Calculated properties

Calculations on Pb6S3Se2Te (C2/m) with HSE06 (remark: doubtful: it includes the strain energy of another functional's geometry) yield a formation energy from the elements of -0.55 eV per atom.
With PBEsol, we obtain for orthorhombic TaV2Ge6 (C222) a formation energy from the elements of -0.27 eV per atom.
Calculations on trigonal BaMgCu2V2O8 (P-3) with PBEsol yield a formation energy from the elements of -2.23 eV per atom.
Calculations on rhombohedral Li2CdZnP2 (R3m) with HSE06 (remark: doubtful: it includes the strain energy of another functional's geometry) yield a formation energy from the elements of -0.57 eV per atom.
With PBEsol, we obtain for Ga3AlAs2Bi2 (Pmm2) a formation energy from the elements of -0.07 eV per atom.
Calculations on ZrWSSe3 (P3m1) with PBEsol (remark: doubtful: it includes the strain energy of another functional's geometry) yield a formation energy from the elements of -0.89 eV per atom.
Calculations on rhombohedral AuInSe2 (R-3m) with rSCAN (remark: doubtful: it includes the strain energy of another functional's geometry) yield a formation energy from the elements of -0.41 eV per atom.
With LDA, we obtain for monoclinic ZnAl2SnN4 (Pm) a formation energy from the elements of -0.90 eV per atom.
Calculations on triclinic Mg2Zn3CdSe4Te2 (P1) with optB88-vdW (remark: doubtful: it includes the strain energy of another functional's geometry) yield a formation energy from the elements of -0.79 eV per atom.
With r2SCAN, we obtain for tetragonal Fe8Al (I4/mmm) a formation energy from the elements of -0.06 eV per atom.
Calculations on orthorhombic MgCd3S2Te2 (Fmm2) with MACE-MPA-0+D3(BJ) (machine-learned potential) yield a formation energy from the elements of -0.64 eV per atom.
Calculations on monoclinic Ag2HgSnSTe3 (Cm) with SG4 yield a formation energy from the elements of -0.10 eV per atom.